Computed values

[r2SCAN ΔSCF on r2SCAN+rVV10 geometries] hydroxylated monoclinic HfO2(-111), with 2.3 terminal OH and 2.3 bridging OH per nm², C atom (bonded to 2 O, and to O and Hf of the surface) of intact adsorbed CO2, coverage 0.76 per nm² (remark: not checked against measurements; at best metastable, as a reacted form is lower): C 1s XPS shift due to initial-state effects, relative to C with 2 bonded O neighbors in CO2 vapor = 0.04 eV
[PBEsol ΔSCF on HSE06 geometries] SiO2 on the polar faces of 4H-SiC (model 4), C atom (bonded to 1 C at 1.57 Å and 3 Si at 1.92 to 1.95 Å; 1.6 Å from the defect's centre; 1.3 Å into the 4H-SiC from the interface at the Si face (0001) of 4H-SiC) at a C dangling bond (backed by three C, a C on a Si site of the top layer) (charge 0; spin moment 1 μB; 1.1 Å into the 4H-SiC from the interface at the Si face (0001) of 4H-SiC) in a stack (remark: atoms' shifts narrowly missed their lab check; one small model of the interface): C 1s chemical shift due to initial-state effects, relative to the same atom in the defect-free system = 0.16 eV, final-state (screening) contribution to the C 1s binding energy shift relative to the same atom in the defect-free structure = -0.02 eV
[r2SCAN ΔSCF on r2SCAN+rVV10 geometries] Ru(0001), with a quarter layer of O in hcp hollows (2×2), C atom (bonded to 3 H and C) of intact adsorbed EtCOOH, coverage 0.99 per nm² (remark: not checked against measurements): initial-state part of the C 1s shift (relative to C bonded to 3 H and C in gaseous EtCOOH, after adding the adsorbate-free surface's work function) = 0.83 eV
[r2SCAN ΔSCF on r2SCAN+rVV10 geometries] TiN(111) with a mixed O/OH termination (O:OH = 2:1) filling all sites of the next N layer, C atom (in C4H12N, which has no bond to the surface; bonded to 2 H and 2 C; one of 2 alike) of reacted BuNH2 (turned into C4H12N (with H from the slab, with no bond to the surface)), surface concentration Γ = 1.08 nm⁻² (remark: not checked against measurements; an idealized termination; other products may be lower): initial-state part of the C 1s shift (relative to C bonded to 2 H and 2 C in gaseous BuNH2, 1.52 and 1.52 Å from its heavy neighbours, after adding the adsorbate-free surface's work function) = 0.93 eV
[r2SCAN ΔSCF] alpha-aluminum(III) oxide, pair made of carbon replacing oxygen and carbon replacing oxygen, charge -2, atom: C with 4 Al at 1.89 to 2.05 Å and 1 C at 1.90 Å, part of the defect (remark: such values missed their lab check): initial-state term of ΔEB(C 1s) (reference: C on the Al site, defect charge +1) = -11.01 eV
[r2SCAN ΔSCF on r2SCAN+rVV10 geometries] dehydrated amorphous SiO2 surface exposing strained silicon atoms and bearing 1.4 free OH groups per square nanometer, C atom (in C5H7O2; bonded to O and 2 C; one of 2 alike) of reacted acetylacetone (enol) (split into C5H7O2 (on Si) and H (on O)), surface concentration Γ = 0.69 nm⁻² (remark: not checked against measurements; one small patch, and a learned potential made the glass; the surface is metastable, as it has a lower form; other products may be lower): initial-state part of the C 1s shift (relative to C bonded to O and 2 C in gaseous Hacac, 1.25, 1.43 and 1.50 Å from its heavy neighbours) = 1.77 eV
[r2SCAN ΔSCF on r2SCAN+rVV10 geometries] bare a-InGaZnO4 surface, C atom (in a molecule with no bond to the surface; bonded to H and 3 F) of intact adsorbed CHF3, surface concentration Γ = 0.86 nm⁻² (remark: not checked against measurements; one small patch, and a learned potential made the glass): initial-state part of the C 1s shift (relative to C bonded to H and 3 F in gaseous CHF3) = 0.80 eV
[r2SCAN ΔSCF on r2SCAN+rVV10 geometries] clean (110) surface of tungsten, C atom (in C2H5Al; bonded to 3 H and C) of reacted AlEt3 (split into C2H5Al (on W) and 2 × C2H5 (on W)), surface concentration Γ = 0.88 nm⁻² (remark: not checked against measurements; other products may be lower): initial-state part of the C 1s shift (relative to C bonded to 3 H and C in gaseous AlEt3, after adding the adsorbate-free surface's work function) = 1.25 eV